DFT results

When BeCd2Se2Te in P3m1 (on the lattice of BeZn2Se2Te) is calculated with PBEsol+SOC, the hole effective mass (harmonic mean over directions) is 0.227 m_0.
We ran vdW-DF3-opt2 on C12H12Cl4N2Pd in #2 (remark: doubtful) and found that its hole effective mass (harmonic mean over directions) is 2.699 m_0.
We ran DFT (LDA) on SrGe2I6 in #12 (under biaxial strain of +1% in the (001) plane) (remark: doubtful) and found that its hole effective mass (harmonic mean over directions) is 0.733 m_0.
When chalcopyrite zinc silicon phosphide (under biaxial strain of -1.6% in the (110) plane) is calculated with N12, the hole effective mass (harmonic mean over directions) is 0.306 m_0, the energy relative to the unstrained structure is 6.475 meV atom⁻¹ and the mean biaxial stress (tension positive) is -3.400 GPa. Measurements on unstrained ZnSiP2 (I-42d) find a hole mass of 0.4 m_e.
When thortveitite-type scandium disilicate (P = 2.5 GPa) is calculated with DFT (PBEsol) (remark: doubtful), the hole effective mass (harmonic mean over directions) is 3.003 m_0.
We ran TM on Al5InP2As4 in #156 (uniaxial [1-100] strain of +2%) and found that its hole effective mass (harmonic mean over directions) is 0.307 m_0 and its uniaxial stress (tension positive) is 2.086 GPa.
When chalcopyrite AgGaS2 in I-42d (+1.6% biaxial strain in the (100) plane, other dimensions held) is calculated with DFT (r2SCAN), the hole effective mass (harmonic mean over directions) is 0.526 m_0, the energy relative to the unstrained structure is 4.537 meV atom⁻¹ and the mean biaxial stress (tension positive) is 2.166 GPa.
We ran optB86b-vdW on PbSnS2 in #38 (with the lattice vectors of PbSnSe2) (remark: doubtful) and found that its hole effective mass (harmonic mean over directions) is 0.345 m_0.
We ran DFT (r2SCAN) on Ca2HFBr2 in #115 and found that its hole effective mass (harmonic mean over directions) is 1.440 m_0.
When CF-type monocalcium aluminate (P = 4 GPa) is calculated with EV93, the hole effective mass (harmonic mean over directions) is 1.428 m_0.
We ran rSCAN on Ga7AlSe8 in P3m1 and found that its hole effective mass (harmonic mean over directions) is 0.362 m_0.
We ran DFT (r2SCAN) on Pb2Zn3Se5 in #160 (P = 3 GPa) and found that its hole effective mass (harmonic mean over directions) is 0.463 m_0.
When Mg2MnCdSeTe3 in #6 (with the lattice vectors of Mg2CdHgSeTe3) is calculated with DFT (r2SCAN), the hole effective mass (harmonic mean over directions) is 0.454 m_0 and the largest local magnetic moment (spin contribution) is 4.435 μB.
We ran DFT (LDA) on Cs3RbBr4 in #229 and found that its hole effective mass (harmonic mean over directions) is 1.285 m_0.
When higher manganese silicide Mn4Si7 is calculated with hybrid DFT (HSE06) (remark: doubtful), the hole effective mass (harmonic mean over directions) is 1.819 m_0.
When BeMg3S2Te2 in #160 is calculated with optB88-vdW, the hole effective mass (harmonic mean over directions) is 0.463 m_0.
We ran r2SCAN+D3(BJ) on CO2 in Pbcn (at 1 GPa) (remark: doubtful) and found that its hole effective mass (harmonic mean over directions) is 2.752 m_0.
We ran r2SCAN+rVV10 on NiTaF6 in #12 (remark: doubtful: the gap is so narrow that the bands may be inverted) and found that its hole effective mass (harmonic mean over directions) is 2.996 m_0.
We ran DFT (r2SCAN) on Mg3ZnSTe3 in #160 and found that its hole effective mass (harmonic mean over directions) is 0.393 m_0 and its median of the optical transition energies is 5.586 eV.
We ran GLLB-SC on Bi2Te3 (bismuth telluride) in #164 (under biaxial strain of +2% in the (0001) plane) and found that its hole effective mass (harmonic mean over directions) is 0.465 m_0. In experiments on unstrained Bi2Te3 (R-3m), the hole mass is 0.21 m_e (300 K).
We ran r2SCAN+rVV10 on GaB2N2As in #42 (with the lattice vectors of AlB2N2As) (remark: doubtful) and found that its hole effective mass (harmonic mean over directions) is 0.828 m_0.
We ran DFT (PBEsol) on KNaSrCaI6 in #146 and found that its hole effective mass (harmonic mean over directions) is 0.797 m_0.
When CsNaBr2 in #129 (under biaxial strain of -1.5% in the (001) plane) is calculated with optB88-vdW, the hole effective mass (harmonic mean over directions) is 1.248 m_0.
We ran rVV10 on CBr4N2S3 in #33 (P = 2 GPa) and found that its hole effective mass (harmonic mean over directions) is 2.155 m_0.
We ran DFT (r2SCAN) on PbMgSn2SeS3 in #8 and found that its hole effective mass (harmonic mean over directions) is 0.192 m_0.
We ran vdW-DF2 on C16H4Br4N4 in P-1 (remark: doubtful) and found that its hole effective mass (harmonic mean over directions) is 1.107 m_0.
When BiNbO4 (bismuth niobate) in #36 (under biaxial strain of +0.75% in the (001) plane) is calculated with DFT (r2SCAN), the hole effective mass (harmonic mean over directions) is 1.430 m_0, the energy relative to the unstrained structure is 1.035 meV atom⁻¹ and the mean biaxial stress (tension positive) is 1.876 GPa.
We ran DFT (LDA) on PbMg2Se2Te in #71 and found that its hole effective mass (harmonic mean over directions) is 0.141 m_0.
When C16H22N2O4S in #1 is calculated with optB88-vdW, the hole effective mass (harmonic mean over directions) is 2.310 m_0.
When K2Ti4O9 (potassium tetratitanate) in #12 ([010] axis strained by +2.4%, remaining dimensions unchanged) is calculated with hybrid DFT (HSE06) (remark: doubtful), the hole effective mass (harmonic mean over directions) is 4.391 m_0.
When BSe (boron monoselenide) in #166 (P = 2 GPa) is calculated with r2SCAN+D3(BJ), the hole effective mass (harmonic mean over directions) is 0.474 m_0.
We ran BLYP on Os2Sb2TeS in #2 and found that its hole effective mass (harmonic mean over directions) is 0.693 m_0.